Within DFT (PBEsol), the band of the bend of CH bonded to two C and Ru (mixed with the C-C stretch of CH bonded to two C and Ru; the 3rd highest in wavenumber of 5 such; 2 modes per cell) at the reacting site after the step O-H* + RuCp2 → O-Ru(C5H5)* + CpH on (101) surface of α-cristobalite SiO2 with 4.9 Q³ silanols/nm² (cell area 1.6 nm²) (remark: not checked against measurements; the product may have lower forms; rough, from few k-points) is found to have an integrated IR absorption intensity per cell, summed over both in-plane polarisations of 1.7 km/mol.
A Ga atom (bonded to 4 O at 1.81 to 1.89 Å) in a-InGaZnO4 cooled at a rate of 270 × 10¹² K/s (pristine structure from quench run 5) was studied in DFT (r2SCAN) (remark: such values missed their lab check; a learned potential made the glass), where its C_Q(⁷¹Ga) equals -20.6 MHz and its electric field gradient asymmetry parameter equals 0.63.
Si on Hf's site in HfO2 (Pca21) (charge -1, spin 1/2, about C1 symmetry) was studied in DD-PBE0 on HSE06 geometries (remark: the electron may be partly the host's own), where its total net spin on hafnium atoms equals 0.05 electrons, its total net spin on oxygen atoms equals 0.35 electrons and its total net spin on silicon atoms equals 0.60 electrons.
the formation of 2 H* from H2* on Ru(0001) carrying 1.3 EtCp groups/nm² (surface cell area 1.59 nm²) was studied in RPBE//rev-vdW-DF2 (remark: not checked against measurements; an adsorbed state may be short-lived), where its reaction energy relative to isolated adsorbed species, without coadsorbate interactions equals -0.21 eV.
The band of the Hf-N stretch of N bonded to two C and Hf (mixed with the rock of CH3 bonded to C; skeletal bend at N bonded to two C and Hf; 2 modes per cell) at the reacting site after the step Hf(NEtMe)4 → Hf(NEtMe)3* + NEtMe* on clean (100) face of silicon with p(2×2)-ordered buckled dimers (cell area 1.2 nm²) was studied in DFT (PBEsol) (remark: the product may have lower forms), where its mean length of the bonds involved in the stretch equals 2.002 Å.